rock-salt TiN [Fm-3m]
functional: AM05
density of states within about 0.2 eV of the Fermi level: 0.398 states/eV per atom
mean Fermi velocity: 7.426 10⁵ m/s

WMoCSi [#156], +2% biaxial strain in the (0001) plane, other dimensions held
functional: GGA-PBE
density of states within about 0.2 eV of the Fermi level: 0.360 states/eV per atom
mean Fermi velocity: 4.119 10⁵ m/s
energy relative to the unstrained cell: 17.45 meV/atom
mean in-plane stress, positive in tension: 10.57 GPa

La2ScFeO6 [#123]
functional: GGA-PBEsol
density of states within about 0.2 eV of the Fermi level: 0.358 states/eV per atom
spin polarisation near the Fermi level: -75.58 %
largest spin moment on one atom: 2.139 μB

AuBNBr [#156], on the lattice of AuBNCl
functional: AM05
remark: doubtful
density of states within about 0.2 eV of the Fermi level: 0.252 states/eV per atom

Sn2CS2 [#139]
functional: GGA-PBE
density of states within about 0.2 eV of the Fermi level: 0.269 states/eV per atom

cubic niobium(III) nitride, at 4.5 GPa
functional: r²SCAN
density of states within about 0.2 eV of the Fermi level: 0.493 states/eV per atom
mean Fermi velocity: 8.229 10⁵ m/s

tungsten triselenide [#221]
functional: rev-vdW-DF2
density of states within about 0.2 eV of the Fermi level: 0.761 states/eV per atom

HfZrSiGe [Pm]
functional: GGA-PBEsol
density of states within about 0.2 eV of the Fermi level: 0.273 states/eV per atom

WC-type hafnium(III) nitride
functional: GGA-PBE
density of states within about 0.2 eV of the Fermi level: 0.759 states/eV per atom
mean Fermi velocity: 3.440 10⁵ m/s

TaNb3C2N2 [#25], +0.5% biaxial strain in the (001) plane
functional: BLYP
density of states within about 0.2 eV of the Fermi level: 0.592 states/eV per atom
energy relative to the unstrained cell: 1.159 meV/atom
mean in-plane stress, positive in tension: 3.118 GPa

YH3 [Fm-3m], +2.4% biaxial strain in the (001) plane, other dimensions held
functional: GGA-PBEsol
remark: doubtful
density of states within about 0.2 eV of the Fermi level: 0.086 states/eV per atom

Y2Re4SiGeC2 [#38]
functional: GGA-PBEsol
density of states within about 0.2 eV of the Fermi level: 0.498 states/eV per atom

TaNiSi2 [#123]
functional: r²SCAN
density of states within about 0.2 eV of the Fermi level: 0.565 states/eV per atom

Zr3TaC4 [#221]
functional: GGA-PBEsol
density of states within about 0.2 eV of the Fermi level: 0.214 states/eV per atom
Young's modulus (Hill average): 466.5 GPa
elastic constant C11: 565.8 GPa
elastic constant C12: 112.3 GPa
elastic constant C44: 174.2 GPa

HfZrN2 [#187]
functional: GGA-PBE
density of states within about 0.2 eV of the Fermi level: 0.270 states/eV per atom
shear modulus (Hill average): 151.7 GPa
Young's modulus (Hill average): 379.6 GPa
elastic constant C11: 494.6 GPa
elastic constant C12: 143.3 GPa
elastic constant C13: 120.0 GPa

L12 PdPt3, +3.6% shear strain between [110] and [001]
functional: GGA-PBE
density of states within about 0.2 eV of the Fermi level: 1.848 states/eV per atom
energy relative to the unstrained cell: 4.390 meV/atom
shear stress: 2.664 GPa

HfZrNbN3 [#44], +1% uniaxial strain along [100]
functional: LDA
density of states within about 0.2 eV of the Fermi level: 0.319 states/eV per atom

dihafnium sulfide [#194], +1% biaxial strain in the (11-20) plane
functional: GGA-PBE
density of states within about 0.2 eV of the Fermi level: 0.470 states/eV per atom
energy relative to the unstrained cell: 2.863 meV/atom
mean in-plane stress, positive in tension: 2.470 GPa

TaNbC2 [R-3m], -0.75% uniaxial strain along [1-100]
functional: GGA-PBEsol
density of states within about 0.2 eV of the Fermi level: 0.334 states/eV per atom
mean Fermi velocity: 7.552 10⁵ m/s
energy relative to the unstrained cell: 0.991 meV/atom
uniaxial stress, positive in tension: -3.784 GPa

NiAl2 [I4/mmm], -1% biaxial strain in the (001) plane
functional: RPBE
density of states within about 0.2 eV of the Fermi level: 0.282 states/eV per atom
mean Fermi velocity: 7.624 10⁵ m/s
energy relative to the unstrained cell: 1.322 meV/atom
mean in-plane stress, positive in tension: -1.162 GPa

iron monosilicide [#216]
functional: LDA
density of states within about 0.2 eV of the Fermi level: 1.631 states/eV per atom
mean Fermi velocity: 1.977 10⁵ m/s
spin polarisation near the Fermi level: -70.96 %
largest spin moment on one atom: 1.419 μB

Bi2TiAlO6 [Amm2]
functional: AM05
density of states within about 0.2 eV of the Fermi level: 0.306 states/eV per atom
largest spin moment on one atom: 0.000 μB

NbWS4 [#187], on the lattice of NbWSe4
functional: rVV10
density of states within about 0.2 eV of the Fermi level: 0.521 states/eV per atom

K2AgF4 [I4/mmm], +0.75% biaxial strain in the (110) plane
functional: GGA-PBEsol
density of states within about 0.2 eV of the Fermi level: 0.391 states/eV per atom
energy relative to the unstrained cell: 0.147 meV/atom
mean in-plane stress, positive in tension: 0.306 GPa

FeCo [#221], on the lattice of FePd
functional: SCAN
remark: doubtful
density of states within about 0.2 eV of the Fermi level: 0.252 states/eV per atom
spin polarisation near the Fermi level: 17.80 %

HfTaMoC3 [#156]
functional: r²SCAN
density of states within about 0.2 eV of the Fermi level: 0.388 states/eV per atom

AlSn [C2/m]
functional: GGA-PBE
density of states within about 0.2 eV of the Fermi level: 0.537 states/eV per atom

MnCoPdNi [Pmmm], +1% biaxial strain in the (001) plane
functional: GGA-PBEsol
density of states within about 0.2 eV of the Fermi level: 1.228 states/eV per atom
spin polarisation near the Fermi level: -16.69 %
largest spin moment on one atom: 3.189 μB
energy relative to the unstrained cell: 1.423 meV/atom
mean in-plane stress, positive in tension: 2.180 GPa

rutile niobium(IV) oxide
functional: PW91
density of states within about 0.2 eV of the Fermi level: 0.506 states/eV per atom

Ta3Mo5 [#47]
functional: MS2
density of states within about 0.2 eV of the Fermi level: 0.536 states/eV per atom

Ta2CrCN2 [#187]
functional: optB88-vdW
density of states within about 0.2 eV of the Fermi level: 0.457 states/eV per atom

Cr2PAs [P-6m2], at 3 GPa
functional: GGA-PBE
density of states within about 0.2 eV of the Fermi level: 0.676 states/eV per atom
spin polarisation near the Fermi level: 21.82 %
largest spin moment on one atom: 2.129 μB